BaNi$_{2}$Sn$_{2}$ [C2/m, #12]
functional: r2SCAN
quadrupole coupling size (Ni): 8.88 MHz
highest NQR line (Ni): 4.77 MHz
field gradient Vzz (Sn): 17.2 ×10²¹ V/m²
field gradient's asymmetry (Sn): 0.42

SrTi(PO4)2 [C2/m]
functional: r2SCAN
quadrupole coupling size (Ti): 29.4 MHz
highest NQR line (Ti): 6.29 MHz
field gradient Vzz (P): -2.91 ×10²¹ V/m²
field gradient's asymmetry (P): 0.13

ScRh3Ga2 [P-3m1]
functional: r2SCAN
quadrupole coupling size (Ga): 0.900 MHz
highest NQR line (Ga): 0.450 MHz

Ba$_{2}$CuCr$_{2}$F$_{14}$ [C2/c, #15]
functional: r²SCAN+U
quadrupole coupling size (Cu): 85.3 MHz
highest NQR line (Cu): 45.9 MHz
field gradient Vzz (Cr): -8.58 ×10²¹ V/m²
field gradient's asymmetry (Cr): 0.16
quadrupole coupling size (Cr): 31.1 MHz
highest NQR line (Cr): 15.6 MHz

Sr(OH)Br·4H2O [P-1]
functional: r²SCAN+rVV10
quadrupole coupling size (Br): 22.2 MHz
highest NQR line (Br): 11.4 MHz

CsNaPuF6 [P-31c]
functional: r²SCAN+U
quadrupole coupling size (Na): 0.714 MHz
highest NQR line (Na): 0.401 MHz
field gradient Vzz (F): 3.43 ×10²¹ V/m²
field gradient's asymmetry (F): 0.07

Ag$_{2}$CuGaS$_{4}$ [I$\bar{4}$, #82]
functional: r2SCAN
quadrupole coupling size (Ga): 1.20 MHz
highest NQR line (Ga): 0.599 MHz
field gradient Vzz (S): 4.27 ×10²¹ V/m²
field gradient's asymmetry (S): 0.22
quadrupole coupling size (S): 7.16 MHz
highest NQR line (S): 3.61 MHz

thortveitite-type manganese pyroarsenate
functional: r²SCAN+U
quadrupole coupling size (As): 118 MHz
highest NQR line (As): 59.0 MHz

Ca2NiRhZn [Imm2]
functional: r2SCAN
quadrupole coupling size (Zn): 22.6 MHz
highest NQR line (Zn): 6.39 MHz

CsRbZn$_{2}$As$_{2}$ [P$\bar{3}$m1, #164]
functional: r²SCAN+rVV10
quadrupole coupling size (Rb): 17.3 MHz
highest NQR line (Rb): 8.65 MHz
field gradient Vzz (Zn): 12.7 ×10²¹ V/m²
field gradient's asymmetry (Zn): 0.00
quadrupole coupling size (Zn): 37.6 MHz
highest NQR line (Zn): 11.3 MHz

VAsTe [Immm, #71]
functional: r2SCAN
quadrupole coupling size (As): 70.3 MHz
highest NQR line (As): 35.2 MHz
field gradient Vzz (Te): -7.57 ×10²¹ V/m²
field gradient's asymmetry (Te): 0.82

Cs$_{2}$ZnPdCl$_{6}$ [I4/mmm, #139]
functional: r²SCAN+rVV10
quadrupole coupling size (Zn): 39.7 MHz
highest NQR line (Zn): 11.9 MHz

Sr$_{2}$MgCu$_{3}$Ge$_{4}$ [P$\bar{4}$m2, #115]
functional: r2SCAN
quadrupole coupling size (Mg): 2.28 MHz
highest NQR line (Mg): 0.683 MHz

CsNa2MnO4 [I-42m]
functional: r²SCAN+U
quadrupole coupling size (Na): 3.75 MHz
highest NQR line (Na): 1.88 MHz
field gradient Vzz (Mn): -1.55 ×10²¹ V/m²
field gradient's asymmetry (Mn): 0.00
quadrupole coupling size (Mn): 12.3 MHz
highest NQR line (Mn): 3.70 MHz

Ba$_{2}$Mg(BO$_{3}$)$_{2}$ [R$\bar{3}$m, #166]
functional: r2SCAN
quadrupole coupling size (Mg): 1.16 MHz
highest NQR line (Mg): 0.349 MHz
field gradient Vzz (B): 2.65 ×10²¹ V/m²
field gradient's asymmetry (B): 0.00
quadrupole coupling size (B): 2.60 MHz
highest NQR line (B): 1.30 MHz

CaMgPd$_{4}$Sn$_{2}$ [R$\bar{3}$m, #166]
functional: r2SCAN
quadrupole coupling size (Mg): 2.84 MHz
highest NQR line (Mg): 0.853 MHz
field gradient Vzz (Sn): 7.34 ×10²¹ V/m²
field gradient's asymmetry (Sn): 0.00

Hf$_{2}$MnFe$_{5}$B$_{2}$ [P4/mbm, #127]
functional: r2SCAN
quadrupole coupling size (Mn): 14.2 MHz
highest NQR line (Mn): 4.25 MHz
field gradient Vzz (B): -0.35 ×10²¹ V/m²
field gradient's asymmetry (B): 0.65
quadrupole coupling size (B): 0.344 MHz
highest NQR line (B): 0.184 MHz

MnCr2VO6 [P1]
functional: r²SCAN+U
quadrupole coupling size (V): 9.00 MHz
highest NQR line (V): 1.93 MHz

Ti$_{3}$SbS$_{8}$ [R$\bar{3}$m, #166]
functional: r²SCAN+rVV10
quadrupole coupling size (Sb): 49.1 MHz
highest NQR line (Sb): 14.7 MHz

BeSO4·4H2O [I-4c2]
functional: r²SCAN+rVV10
quadrupole coupling size (S): 0.036 MHz
highest NQR line (S): 0.018 MHz

Sr$_{2}$Cu$_{2}$ZrS$_{5}$ [C2/m, #12]
functional: r2SCAN
quadrupole coupling size (Cu): 11.0 MHz
highest NQR line (Cu): 5.56 MHz
field gradient Vzz (Zr): -7.67 ×10²¹ V/m²
field gradient's asymmetry (Zr): 0.40
quadrupole coupling size (Zr): 32.6 MHz
highest NQR line (Zr): 9.51 MHz

La$_{2}$Ni$_{2}$Al$_{3}$ [C2/m, #12]
functional: r2SCAN
quadrupole coupling size (Ni): 9.05 MHz
highest NQR line (Ni): 4.56 MHz

orthorhombic lanthanum chromite
functional: r²SCAN+U
quadrupole coupling size (Cr): 0.693 MHz
highest NQR line (Cr): 0.349 MHz

SrPdIn$_{2}$Si [I4mm, #107]
functional: r2SCAN
quadrupole coupling size (Pd): 89.6 MHz
highest NQR line (Pd): 26.9 MHz
field gradient Vzz (In): 8.17 ×10²¹ V/m²
field gradient's asymmetry (In): 0.70
quadrupole coupling size (In): 153 MHz
highest NQR line (In): 24.4 MHz

BaMg$_{2}$Ru$_{2}$O$_{7}$ [I4/mmm, #139]
functional: r2SCAN
quadrupole coupling size (Mg): 5.64 MHz
highest NQR line (Mg): 1.69 MHz
field gradient Vzz (Ru): -5.62 ×10²¹ V/m²
field gradient's asymmetry (Ru): 0.00
quadrupole coupling size (Ru): 62.5 MHz
highest NQR line (Ru): 18.7 MHz

BaSrCoO$_{4}$ [P2$_{1}$/m, #11]
functional: r²SCAN+U
quadrupole coupling size (Sr): 49.9 MHz
highest NQR line (Sr): 8.04 MHz
field gradient Vzz (Co): 2.71 ×10²¹ V/m²
field gradient's asymmetry (Co): 0.47
quadrupole coupling size (Co): 27.5 MHz
highest NQR line (Co): 5.76 MHz

Rb2CrTiS4 [Fddd]
functional: r²SCAN+rVV10
quadrupole coupling size (Cr): 13.2 MHz
highest NQR line (Cr): 7.36 MHz
field gradient Vzz (Ti): 3.91 ×10²¹ V/m²
field gradient's asymmetry (Ti): 0.74
quadrupole coupling size (Ti): 23.3 MHz
highest NQR line (Ti): 4.71 MHz

Rb$_{2}$MnSnTe$_{4}$ [Fddd, #70]
functional: r²SCAN+rVV10
quadrupole coupling size (Mn): 5.01 MHz
highest NQR line (Mn): 1.48 MHz
field gradient Vzz (Sn): -0.88 ×10²¹ V/m²
field gradient's asymmetry (Sn): 0.42
field gradient Vzz (Te): 46.7 ×10²¹ V/m²
field gradient's asymmetry (Te): 0.39

CsTcBr$_{6}$ [C2/m, #12]
functional: r²SCAN+rVV10
quadrupole coupling size (Tc): 8.38 MHz
highest NQR line (Tc): 1.34 MHz

Sc$_{3}$Pd$_{4}$Ge$_{2}$Si$_{2}$ [Immm, #71]
functional: r2SCAN
quadrupole coupling size (Ge): 47.7 MHz
highest NQR line (Ge): 7.94 MHz
field gradient Vzz (Si): 2.31 ×10²¹ V/m²
field gradient's asymmetry (Si): 0.58

BaMg$_{2}$Pt$_{2}$ [I4/mmm, #139]
functional: r2SCAN
quadrupole coupling size (Mg): 3.18 MHz
highest NQR line (Mg): 0.954 MHz

HfTi$_{2}$Ag [P4/mmm, #123]
functional: r2SCAN
quadrupole coupling size (Ti): 6.24 MHz
highest NQR line (Ti): 1.34 MHz
field gradient Vzz (Ag): -6.33 ×10²¹ V/m²
field gradient's asymmetry (Ag): 0.00